Relaxed structures from a DFT study of Mg on B's site next to N on B's site in BN (P63/mmc); at the measured lattice

They can include metastable forms, forms that only their symmetry keeps from distorting, and reference structures, such as a clean host or a free molecule. Many lattices were held, and may come from another functional. Learned potentials proposed many of the starting structures, and made any amorphous part.

A supercell with the defect (82 B, 1 Mg and 85 N atoms, charge +1), relaxed in r2SCAN:
168
Lattice="-8.764 6.5056 -6.661 -8.764 6.5056 6.661 8.764 6.5056 -6.661" pbc="T T T"
N -1.247 13.868 -11.602
N 0.13 11.507 -11.543
Mg -1.173 12.344 -10.478
B -6.265 9.391 -8.322
B -3.762 9.39 -8.286
B -1.248 9.39 -8.257
B 1.262 9.391 -8.281
B 3.761 9.395 -8.323
N -5.008 10.118 -8.312
N -2.503 10.119 -8.256
N 2.507 10.118 -8.295
B -5.017 11.56 -8.287
N -6.259 12.286 -8.325
N -3.757 12.288 -8.264
N -1.25 12.289 -8.318
B -6.263 13.733 -8.314
B -3.761 13.739 -8.256
N -5.007 14.456 -8.306
B -5.009 15.907 -8.311
N -6.259 16.624 -8.328
N 0.004 10.117 -8.231
B 0.028 11.55 -8.215
B -2.524 11.552 -8.227
B -1.251 13.763 -8.214
N -2.504 14.46 -8.239
N -6.206 5.064 -5.093
N 3.747 5.099 -5.075
B -4.981 5.794 -5.051
N -8.752 9.449 -5.073
B -10.021 10.137 -5.062
N -7.482 15.882 -5.089
B -6.238 16.631 -5.077
N -3.73 5.069 -5.026
N -1.24 5.069 -5.001
N 1.257 5.07 -5.035
B -7.476 5.766 -5.011
B -2.493 5.795 -5.003
B -0.006 5.796 -5.006
B 2.461 5.823 -5.048
N -7.502 7.245 -5.004
N -4.998 7.244 -5.019
N -2.5 7.24 -4.994
N -0.007 7.238 -4.992
N 2.477 7.24 -5.002
B 3.715 7.937 -4.983
B -8.756 7.999 -5.031
B -6.26 7.965 -5.016
B -3.756 7.964 -4.997
B -1.261 7.965 -4.982
B 1.22 7.972 -4.986
B 6.311 7.974 -5.005
N -6.257 9.419 -5.016
N -3.752 9.411 -4.984
N -1.252 9.408 -4.971
N 1.244 9.405 -4.972
N 3.755 9.372 -4.992
B -5.006 10.132 -4.996
B -2.505 10.131 -4.972
B -0.008 10.133 -4.966
B 2.498 10.114 -4.98
B -7.504 10.157 -5.039
N -10.027 11.585 -5.035
N -7.511 11.6 -5.024
N -5.002 11.578 -4.994
N -2.499 11.577 -4.978
N 0.001 11.575 -4.972
B -8.772 12.316 -5.028
B -6.253 12.305 -5.01
B -3.753 12.3 -4.983
B -1.251 12.299 -4.966
N -6.247 13.741 -5.025
N -3.745 13.743 -4.992
N -1.245 13.743 -4.983
N -8.778 13.764 -5.022
B -10.03 14.495 -5.004
B -7.5 14.459 -5.05
B -4.997 14.467 -5.018
B -2.497 14.468 -4.987
N -4.985 15.907 -5.041
N -10.049 15.96 -4.965
B -8.71 16.645 -4.994
N 4.942 5.76 -4.948
N 4.971 7.139 -4.94
N 6.025 5.094 -4.814
B -2.501 2.888 -1.671
B -0.001 2.886 -1.669
N -3.754 3.612 -1.671
N -1.251 3.611 -1.679
N 1.252 3.611 -1.677
B -3.752 5.057 -1.673
B -1.251 5.056 -1.681
B 1.249 5.055 -1.671
N -5.006 5.781 -1.652
N -2.502 5.78 -1.679
N 0.001 5.78 -1.681
B -5.004 7.226 -1.657
B -2.501 7.225 -1.673
B 0 7.225 -1.671
N -3.755 7.949 -1.664
N -1.25 7.948 -1.668
N 1.254 7.948 -1.67
B -6.259 9.396 -1.657
B -3.753 9.394 -1.665
B -1.248 9.394 -1.657
B 1.252 9.396 -1.658
N -12.519 10.121 -1.654
N -7.511 10.12 -1.654
N -5.007 10.118 -1.658
N 0.001 10.117 -1.657
B -15.026 11.565 -1.66
B -12.521 11.569 -1.665
B -10.015 11.569 -1.663
B -7.511 11.566 -1.671
B -5.005 11.564 -1.668
B -2.497 11.563 -1.653
N -13.771 12.288 -1.673
N -11.267 12.29 -1.668
N -8.762 12.289 -1.667
N -6.258 12.287 -1.664
N -1.251 12.285 -1.66
B -13.774 13.731 -1.662
B -11.268 13.733 -1.653
B -8.761 13.733 -1.655
B -6.256 13.733 -1.666
B -3.752 13.732 -1.662
B -1.25 13.728 -1.65
N -15.024 14.455 -1.668
N -12.519 14.457 -1.655
N -5.006 14.455 -1.657
N -2.503 14.454 -1.66
B -6.25 5.055 -1.623
N -7.508 5.782 -1.573
B -7.504 7.23 -1.597
N -8.763 7.953 -1.583
N -6.259 7.95 -1.635
B -11.269 9.408 -1.623
B -8.763 9.406 -1.63
N -10.015 10.122 -1.642
N -2.503 10.117 -1.65
B 0.001 11.563 -1.645
N -3.754 12.286 -1.643
N -10.014 14.458 -1.637
N -7.509 14.456 -1.647
N -2.538 2.912 1.592
B -3.768 3.627 1.632
N -3.769 5.07 1.645
B -2.51 5.794 1.639
B -3.772 7.932 1.638
N -6.263 9.418 1.631
N -3.789 9.388 1.625
B -12.506 10.13 1.64
B -7.52 10.129 1.639
B -5.016 10.105 1.614
N -6.263 5.053 1.678
B -7.511 5.786 1.686
B -5.019 5.781 1.662
N -7.509 7.236 1.674
N -5.022 7.229 1.651
N -2.515 7.246 1.65
B -8.761 7.958 1.676
B -6.265 7.956 1.654
N -11.254 9.405 1.662
N -8.757 9.406 1.661
B -10.011 10.13 1.664
B -2.569 10.117 1.687
N -7.511 5.78 5.001
B -7.514 7.224 5.004
N -8.764 7.948 4.999
